Q: What does ωB97M-V/SMD//B3LYP-D4 give for the second intermediate in the aqueous cleavage of the Hf-N bond of Hf(OH)3-NHHf(OH)3 (a cluster model of the oxidised surface of a nitride of Hf) by H2O2 (keeping its O-O bond) (3 further explicit waters, etchant at 1 mol/L, a path on which the metal first binds the new group; at this point: with the bond whole and a new group other than water on the metal)?
A: The Hf(central)–N(leaving) Wiberg index is 0.47.